monoclinic ZrO2, gold atom occupying a zirconium lattice site, net spin moment: 1 μB for charge +2, 0 μB for charge +1, metastable defect configuration for charge +1 by DD-r2SCAN + one-dimensional multiphonon theory with HSE06 coupling (remark: the host also self-traps holes; from an extrapolated curve; such values missed their lab check badly, and real capture can be far faster) -> direct multiphonon-emission cross section for valence-band hole capture at 300 K, q = +1 2.4e-18 cm²